First-principles data

karrooite (magnesium dititanate) [Cmcm], Ir-on-Mg substitution, 1 in 6 by DFT (LDA) (remark: doubtful: it includes the strain energy of another functional's geometry) -> substitution energy 7.92 eV
Mg3Si2 [P4/mbm], As-on-Si substitution, 1 in 16 by r2SCAN+SOC (remark: doubtful: it includes the strain energy of another functional's geometry) -> substitution energy -0.75 eV
Zr5Sn3Si [P6_3/mcm], Ga-on-Si substitution, 1 in 4 by hybrid DFT (HSE06) -> substitution energy 0.51 eV
TiAu3Zn2 [P4/mmm], Mg-on-Zn substitution, 1 in 8 by PET-OMat-S (machine-learned potential) -> substitution energy -0.72 eV
Hf3Zr2S4Se6, Sb-on-Hf substitution (next to 6 Se) in a sheet, 1 in 6 by DFT (PBEsol) -> substitution energy 3.92 eV
In3AlAs2Sb2 [P3m1], Te-on-Sb substitution (site 2 of 2), 1 in 8 by r2SCAN+D3(BJ)+SOC (remark: doubtful) -> substitution energy 0.13 eV
bismuth orthogermanate [I-43d], Se-on-Bi substitution, 1 in 8 by DFT (r2SCAN) -> substitution energy 5.10 eV
Rb2LiVS4 [Fddd], Ti substituting for V, 1 in 4 by MACE-MPA-0+D3(BJ) (machine-learned potential) -> substitution energy -0.39 eV